DFT results

La$_{2}$O$_{3}$ (space group P$\bar{3}$m1), A-type phase, stretched along [2$\bar{1}$$\bar{1}$0] under uniaxial stress | RPBE (remark: the same calculation in r2SCAN missed its lab check; in r2SCAN an instability sets in before the peak) | ideal tensile strength σ$_{ideal}$ at the first Cauchy stress maximum: 11.5 GPa
W (space group Im$\bar{3}$m), ordered alloy with Bi on 1 of 16 W sites, charge-neutral W$_{15}$Bi cell with Pm-3m symmetry, uniaxial tensile loading along [100], all other stress components relaxed to zero | RPBE (remark: not checked against measurements; earlier instabilities weren't tested) | ideal tensile strength σ$_{ideal}$ at the first Cauchy stress maximum: 19.2 GPa | nominal tensile strain at the stress maximum: 15 % | solute-induced relative change in the host's ideal strength in tension: -29.9 %
fcc Cu Σ5(210)[001] symmetric tilt grain boundary with substitutional S, one S atom per 0.14 nm² of GB area, tension normal to the GB at 0 K, lateral lattice parameters fixed, 30-site bicrystal, minimum width 3.6 Å, GB spacing 12 Å | PBEsol (remark: not checked against measurements; less sure, as a step didn't converge; a rearranged structure's, as it gave way in part first, so it may depend much on the loading steps; usually a few % past an instability) | maximum normal stress in a first-principles tensile test: 12.4 GPa
Co (space group P6$_{3}$/mmc), under uniaxial tension along [2$\bar{1}$$\bar{1}$0], all other stress components relaxed | RPBE (remark: the same calculation in PBEsol missed its lab check; the functionals may not fail in the same way) | ideal tensile strength σ$_{ideal}$ at the first Cauchy stress maximum: 8.93 GPa
ZrN (space group Fm-3m), under a constant hydrostatic pressure of 8 GPa, in tension along [100], other stresses relaxed, stress and strain counted from the hydrostatic state | r²SCAN (remark: not checked against measurements; in r2SCAN an instability sets in before the peak) | ideal tensile strength σ$_{ideal}$ at the first Cauchy stress maximum: 36.2 GPa | nominal tensile strain at the stress maximum: 13.4 %